The (2 1 1) facet of Co<sub>3</sub>PdN (cobalt palladium nitride) (space group Pm-3m) was studied in r²SCAN, where its surface energy per unit area equals 2.05 J/m^2.
CaAl<sub>2</sub>Se<sub>4</sub> (calcium aluminum selenide) (space group Fddd) was studied in HSE06, where its average volume per atom equals 25.4 Å³/atom.